{"compound": "wurtzite gallium mononitride", "system": "defect pair of a P substitutional on N and a Ca substitutional on Ga, charge 0, spin 1/2, about C3v symmetry, nucleus: Ga with 4 N at 1.91 to 2.01 Å, 5.11 Å from the atom with the most spin, mean of 3 alike", "method": "HSE06 hybrid DFT", "⁶⁹Ga quadrupole coupling constant [MHz]": 13.9, "quadrupolar asymmetry parameter ηQ": 0.26, "atomic spin population (Voronoi partitioning) [electrons]": 0.001, "PAW-sphere p spin population of the atom [electrons]": 0.001}